Calculated properties

[HSE06@PBE] ordered Sn0.75Ge0.25O (#4), -2% biaxial strain in the (010) plane: theoretical VBM–CBM gap = 2.15 eV
[GGA-PBE] CoFe (#12), +4.5% uniaxial strain along [010], other dimensions held: magnetic moment per atom = 2.20 μ_B/atom; vs measured: unstrained CoFe (CuZn type, Pm-3m): saturation moment per atom = 2.35 μB (0 K, ordered state)
[GGA-PBEsol] InBSb2 (#160): frequency of the lowest Γ-point optical mode (negative values denote imaginary frequencies) = 34.52 cm^-1
[PBE+U] Ba3YNiO6 (#167): mean atomic volume = 16.2 Å³ per atom
[GGA-PBEsol] Li4AlGa3O8 (#1), +2.4% biaxial strain in the (001) plane: strain energy = 5.941 meV per atom, average in-plane stress (tensile positive) = 4.035 GPa
[GGA-PBEsol] Pb7SnS4Se4 (#65), -1% biaxial strain in the (100) plane: strain energy = 1.891 meV per atom, average in-plane stress (tensile positive) = -1.108 GPa
[GGA-PBE] AuCu9Ga2 (#156), +0.8% biaxial strain in the (0001) plane: εzz (z normal to the (0001) plane) = -0.711 %
[SCAN] HAlO2 (#205), +0.8% uniaxial strain along [001]: average electron effective mass = 0.38 mₑ
[GLLB-SC] Mg2H2O3, nanosheet, +0.75% biaxial strain in its plane: theoretical VBM–CBM gap = 7.65 eV
[r²SCAN] Rb2VTe3O12 (#166): magnetic moment per atom = 0.06 μ_B/atom
[r²SCAN] Li4TaCo3O8 (#166) (remark: doubtful: it includes the strain energy of another functional's geometry): ΔEf = -2.05 eV/atom
[GGA-PBEsol] Mn2ZnCuIn8 (#89) (remark: doubtful: it includes the strain energy of another functional's geometry): ΔEf = 0.07 eV/atom